Compound  Symmetry  System  Method  Remark  Result
Zr6AgAu  I4/mmm, No. 139  Mössbauer hyperfine parameters of 197Au  DFT (r2SCAN)  -  ΔEQ(Au) -1.80 mm/s; main component Vzz of the EFG tensor at Au -17.0 ×10²¹ V/m²; gold electric field gradient (EFG) asymmetry parameter 0.00
half-Heusler LiAlGe  -  point defect H_i  hybrid DFT (HSE06)  -  (+/−) thermodynamic transition level above the valence band edge 0.14 eV; (+/−) thermodynamic transition level below the conduction band edge 0.27 eV
ZrIrAs  Imm2, No. 44  -  DFT (r2SCAN)  -  main component Vzz of the EFG tensor at Ir 10.5 ×10²¹ V/m²; iridium electric field gradient (EFG) asymmetry parameter 0.27; magnitude of e²qQ/h at the Ir site 207 MHz; maximum iridium nuclear quadrupole resonance (NQR) frequency 105 MHz
Co2Ni7Pt2  C2/m, No. 12  -  DFT (r2SCAN)  -  main component Vzz of the EFG tensor at Pt 2.78 ×10²¹ V/m²; platinum electric field gradient (EFG) asymmetry parameter 0.54
LaLuO3/BaxPb1−xHfO3 (x = 0.5), pseudomorphic on BaSnO3(001)  -  -  a dielectric-dependent hybrid with spin–orbit coupling  the hole barrier from the first layer into the second missed its lab check  valence band step from the second layer to the first layer -0.193 eV
TmIr3B2  P6/mmm, No. 191  Mössbauer hyperfine parameters of 193Ir  DFT (r2SCAN)  -  ΔEQ(Ir) 2.77 mm/s; main component Vzz of the EFG tensor at Ir 17.2 ×10²¹ V/m²; iridium electric field gradient (EFG) asymmetry parameter 0.51
bismuth copper selenium oxide  P4/nmm, No. 129  at the r²SCAN equilibrium geometry  G₀W₀@r²SCAN, plus r²SCAN's shift by spin-orbit coupling  -  computed min. direct gap 0.70 eV
Er3Si5/AlGaAs2(110) Schottky contact  -  -  DFT (r2SCAN)  -  interfacial energy per unit area (γ_int) 0.00 J m-2